Simulation summary

a mean-field microkinetic model on r2SCAN+rVV10//rev-vdW-DF2 (worse than guessing on published processes) run on Ir(Me-amd)(CO)₂/H₂O₂ process for thermal Ir ALD on Ir(111), doses: 10 Pa for 2 s then 100 Pa for 10 s, with 5 s purges, Me-amd: N,N'-dimethylacetamidinate (remark: this model missed its lab check; the model has no sink for the precursor's carbon, so any that stays limits growth; self-limited growth, with solid C favoured) finished: net Ir GPC at 200 °C = 2.2 atoms/nm²
a mean-field microkinetic model on RPBE//rev-vdW-DF2 (worse than guessing on published processes) run on IrF₆–purge–SiH₄–purge sequence for thermal ALD of IrSi on the Si-terminated IrSi(011) substrate (lattice constants b < a < c), doses: 10 Pa for 2 s then 100 Pa for 10 s, with 5 s purges (remark: this model missed its lab check; saturation is unsure, as dense layers rebuild the surface; self-limited growth, off the film's composition; the amount may depend on the film's assumed reach) finished: net Ir GPC at 300 °C = 7.0 atoms/nm², net Si GPC at 300 °C = 11 atoms/nm², net Ir GPC at 400 °C = 13 atoms/nm², net Si GPC at 400 °C = 21 atoms/nm²